First-principles data

crystal & symmetry & functional & N(EF) [per eV per atom] \\
\hline
Chevrel-phase Mo6PuSe8 & - & r2SCAN & 0.49 \\
Nb14TaSb & P4/mmm & r2SCAN & 1.10 \\
ScCuAl & Imma & r2SCAN & 0.77 \\
GaAu2Mg3Y3 & P-62m & r2SCAN & 0.66 \\